Fe3NiB2 (Fmm2, No. 42) by DFT-LDA → density of electronic states g(E) within roughly 0.2 eV on either side of the Fermi level 1.027 states/eV per atom, spin polarization around the Fermi energy -28.87 %, largest on-site spin moment 1.559 μ_B
SnGeSi (Imm2, No. 44), +2% axial strain in the [100] direction by GGA-PBEsol → density of electronic states g(E) within roughly 0.2 eV on either side of the Fermi level 0.062 states/eV per atom, strain-induced change in total energy 2.611 meV per atom, uniaxial stress σ (positive in tension) 1.743 GPa
RePBr (P-6m2) by PBE+rVV10L → density of electronic states g(E) within roughly 0.2 eV on either side of the Fermi level 0.911 states/eV per atom
Hg3Se2Te (P-3m1, No. 164) by r²SCAN (remark: doubtful) → density of electronic states g(E) within roughly 0.2 eV on either side of the Fermi level 0.447 states/eV per atom
RhPt (R-3m, No. 166) by LAK → density of electronic states g(E) within roughly 0.2 eV on either side of the Fermi level 1.587 states/eV per atom, mean Fermi velocity ⟨v_F⟩ 4.503 10⁵ m/s
ScTi3N4 (Pm-3m, No. 221), (001) biaxial strain, ε_∥ = +2%, ε_⊥ = 0 by GGA-PBE → density of electronic states g(E) within roughly 0.2 eV on either side of the Fermi level 0.410 states/eV per atom, strain-induced change in total energy 15.05 meV per atom, ⟨σ_∥⟩ (tension positive) 11.50 GPa
PtCuAl4 (I422, No. 97) by GGA-PBE → density of electronic states g(E) within roughly 0.2 eV on either side of the Fermi level 0.386 states/eV per atom
Ge2InSbTe5 (R3m, No. 160) by revTPSS (remark: doubtful) → density of electronic states g(E) within roughly 0.2 eV on either side of the Fermi level 0.238 states/eV per atom